First-principles data

a-InGaO (In:Ga = 3:1), O atom (neighbours Ga at 1.86 Å (which has 4 O), In at 2.07 Å (5 O), In at 2.08 Å (5 O); 3.33 Å from the defect) at an O vacancy holding one H (charge +1; as H on metal; the missing O was bonded to 3 In and 1 Ga; nearest metals In at 2.1 Å, In at 2.4 Å, In at 2.5 Å, Ga at 3.2 Å and Ga at 3.4 Å) by HSE06 ΔSCF on r2SCAN geometries (remark: not checked against measurements; a learned potential made the glass; includes a lasting rearrangement of the glass; without the cell's charged background, about 0.2 eV higher per unit of positive charge) => core-electron binding energy shift ΔCEBE of O 1s from the O mean in the defect-free film 0.35 eV
amorphous mixed oxide of indium, gallium and zinc in the atomic proportions 4:1:1, O atom (neighbours Ga at 1.90 Å (which has 6 O), Zn at 1.96 Å (5 O), In at 2.02 Å (5 O); 3.18 Å from the defect) at an O vacancy (charge +2; the missing O was bonded to 3 In and 1 Zn; nearest metals In at 2.4 Å, In at 2.6 Å, Zn at 2.6 Å, In at 2.7 Å and In at 3.3 Å) by LAK ΔSCF on r2SCAN geometries (remark: not checked against measurements; a learned potential made the glass; without the cell's charged background, about 0.2 eV higher per unit of positive charge) => core-electron binding energy shift ΔCEBE of O 1s from the O mean in the defect-free film -0.27 eV
metal-insulator-metal stack of monoclinic (010) ZrO₂ with (001) TiN electrodes and an additional oxygen dose of 5.5 × 10¹⁴ atoms/cm², O atom (bonded to 2 Ti at 1.93 to 2.07 Å and 1 Zr at 2.13 Å; 2.0 Å into the monoclinic ZrO2(010) from the electrode's outer plane) in a stack by PBEsol ΔSCF on r2SCAN geometries (remark: atoms' shifts narrowly missed their lab check; one small model of the interface; the shift's zero is unsure by a few tenths of an eV) => ΔE_B(O 1s) relative to the m-ZrO₂(010) average taken 3–5.5 Å from the metal electrode -0.72 eV, initial-state component of the O 1s binding-energy shift, referenced to the average peak position in m-ZrO₂(010) between 3 and 5.5 Å from the metal -0.08 eV, contribution of final-state effects to the oxygen 1s core-level shift, measured from the mean line of atoms lying 3 to 5.5 Å from the metal in monoclinic ZrO₂(010) -0.64 eV
HfO2 on Ge(001), O atom (bonded to 3 Hf at 2.02 to 2.35 Å; 5.9 Å into the amorphous HfO2 from the interface) in a stack by PBEsol ΔSCF on HSE06 geometries (remark: atoms' shifts narrowly missed their lab check; one small model of the interface) => O 1s XPS peak shift towards higher binding energy from the average position inside the amorphous HfO₂ -0.35 eV, initial-state O 1s core-level shift with respect to the average line position inside the a-HfO₂ -0.27 eV, ΔBE(O 1s) from final-state screening (vs. a-HfO₂ interior average) -0.08 eV
SiO₂/Si(001) (model 2), O atom (bonded to 2 Si at 1.62 to 1.63 Å with an angle of 139°; 3.3 Å from the defect's centre; 1.6 Å into the amorphous SiO2 from the interface) at a Si dangling bond (backed by three Si, a centre of the Pb family) (charge 0; spin moment 1 μB; 1.3 Å into the Si from the interface) in a stack by HSE06 ΔSCF (remark: atoms' shifts narrowly missed their lab check; one small model of the interface; the mean of any spin-split line) => O 1s core-level shift relative to the same atom in the defect-free structure -0.02 eV
amorphous Al2O3 with 7.2 OH per nm², O atom (bonded to H and C; donating an H bond to O) of intact adsorbed HCOOH, coverage 0.90 per nm² by PBEsol ΔSCF on r2SCAN+rVV10 geometries (remark: not checked against measurements; one small patch, and a learned potential made the glass; the surface is metastable, as it has a lower form; at best metastable, as a reacted form is lower; less sure, as electrons probably drifted into a level that the hole pulls down) => O 1s core-electron binding energy shift (ΔCEBE) relative to the O with bonded neighbours H and C in HCOOH vapour -1.25 eV
cuprite copper(I) oxide, H interstitial defect, charge +1, atom: O with 1 H at 0.99 Å and 3 Cu at 1.89 to 1.90 Å, 1.0 Å from the defect by PBEsol ΔSCF on r2SCAN geometries (remark: such values missed their lab check; r2SCAN's shift here is over 100% off that measured for like bonds) => E_B(O 1s) − E_B(O 1s, perfect crystal) 1.75 eV
amorphous InGaZnO₄ with 6.9 OH groups/nm², O atom (in Cl4HOSi2; bonded to H and Si; donating an H bond to O) of the adsorbed product of the step O-Si(SiCl3)Cl2* + H2O → O-Si(SiCl3)Cl(OH)* + HCl (earlier: Si2Cl6 binds at O-H and loses Cl as HCl; SiCl3 = trichlorosilyl), surface coverage 0.86 nm⁻² by r2SCAN ΔSCF on r2SCAN+rVV10 geometries (remark: not checked against measurements; one small patch, and a learned potential made the glass; the surface is metastable, as it has a lower form; the product may have lower forms) => ΔBE(O 1s) vs. gas-phase H₂O (reference O bonded to 2 H) -3.11 eV, initial-state contribution to the oxygen 1s chemical shift from oxygen with 2 bonded hydrogen neighbours in H₂O vapour -0.40 eV, final-state contribution to the O 1s core-level shift relative to O bonded to 2 H in gas-phase H₂O -2.71 eV
hydroxylated monoclinic ZrO2(001), with 7.5 bridging OH per nm², O atom (in ClMoO2; bonded to Mo, and to Zr of the surface) of the adsorbed product of the step O-H* + MoO2Cl2 → O-MoO2Cl* + HCl, coverage 0.93 per nm² by PBEsol ΔSCF on r2SCAN+rVV10 geometries (remark: not checked against measurements; the product may have lower forms) => ΔE_B(O 1s) relative to Mo-bonded O in MoO₂Cl₂ gas -2.55 eV
amorphous Al2O3 on amorphous In3GaZn2O8, O atom (bonded to 1 H at 1.00 Å, 1 Al at 2.04 Å and 2 In at 2.16 to 2.48 Å; bonded to the added H; 0.7 Å into the amorphous In3GaZn2O8 from the interface) at an O vacancy with added 2 H (charge +3; spin moment 1 μB; 1.9 Å into the amorphous In3GaZn2O8 from the interface) in a stack by HSE06 ΔSCF (remark: atoms' shifts narrowly missed their lab check; one small model of the interface; the mean of any spin-split line; includes a wider rearrangement of the stack; the passivant doesn't stay bonded at the defect) => O 1s core-level shift relative to the same atom in the defect-free structure 2.09 eV
HfO₂/nitrided SiO₂ bilayer on a (001)-oriented silicon substrate, O atom (bonded to 3 Hf at 2.02 to 2.19 Å; 2.0 Å into the amorphous HfO2 from the SiO2/HfO2 interface nearest the channel's upper face) in a stack by HSE06 ΔSCF (remark: atoms' shifts narrowly missed their lab check; one small model of the interface; includes this model's interface dipole) => O 1s core-level shift relative to the mean binding energy inside the amorphous SiO₂ on the channel's top face -1.29 eV
adsorbate-free Pd (111) facet, O atom (in ClMoO2; bonded to Mo, and to Pd of the surface) of the adsorbed product of the step MoO2Cl2 → MoO2Cl* + Cl*, surface coverage 0.95 nm⁻² by PBEsol ΔSCF on r2SCAN+rVV10 geometries (remark: not checked against measurements; the product may have lower forms) => chemical shift of the oxygen 1s binding energy relative to oxygen bonded to molybdenum in MoO₂Cl₂ vapour, corrected by adding the work function of the adsorbate-free surface -3.18 eV